Computed values

Crystal & Symmetry & Case & Method & Remark & Volume [Å3/atom] \\
\hline
Ca$_2$OsBiO$_6$ & R-3 & - & r²SCAN & - & 13.8 \\
TiGeO$_4$ & I-4 & -0.75% (001) biaxial strain & rigid-ion Morse (force field) & doubtful & 21.9 \\